compound & space group & system & functional & remark & result \\
\hline
10^18.5 cm⁻³ Be-doped GaAs from growth at 850 °C and anion share 0.75 & - & - & r2SCAN & in holes, at the solubility limit & log₁₀(doping limit/cm⁻³) 20.52 \\
Br$_{3}$O$_{3}$ScY$_{2}$ & C2/m & - & r2SCAN meta-GGA & - & density ρ 4.60 g/cm^3; cohesion energy 5.91 eV/atom \\
Cl$_{4}$N$_{3}$Na$_{5}$ & C2/m & - & r2SCAN meta-GGA & - & V/N 20 Å^3/atom \\
10^20.65 cm⁻³ Ta-doped WS$_{2}$ from growth at 1100 °C and anion share 0.8 & - & - & HSE06 defect energies with mass action & an upper limit & log10 of the compensating charge density in e/cm³ 12 \\
Pr-Cu-Al compound PrCuAl$_{3}$ & I4mm & - & r2SCAN meta-GGA & - & E$_{f}$ -0.5 eV/atom \\
BeNiF6 & P-1 & - & r2SCAN meta-GGA & - & E$_{f}$ -2.3 eV/atom \\
Ga-doped Ge (10^20.29 cm⁻³) grown at 550 °C & - & - & r2SCAN & in holes, at the solubility limit & log₁₀(doping limit/cm⁻³) 20.71 \\
CaNd2Pd2 & C2/m & - & r2SCAN meta-GGA & - & E$_{f}$ -0.6 eV/atom \\
Ag epilayer grown at 30 monolayers/s on a +2%-strained Ag(100) substrate held at 360 K & - & - & GGA-PBE & - & energy barrier for descending a step 0.453 eV \\
gold dioxide & P4$_{2}$/mnm & - & r2SCAN meta-GGA & - & net magnetic moment μ 0.0 Bohr magnetons per atom \\
Si, doped with 10^19.3 cm⁻³ Ga, grown at 1200 °C & - & - & HSE (25% exact exchange in Si, 33% in Ge) defect energies in mass action & - & log₁₀(p/cm⁻³) 19.30; log10 of the solubility limit in cm⁻³ 20.06; dopant supersaturation -0.383 eV \\
palladium boride Pd$_{2}$B & Pnnm & (010)-oriented surface & GGA-PBE & - & electron work function 4.5 eV \\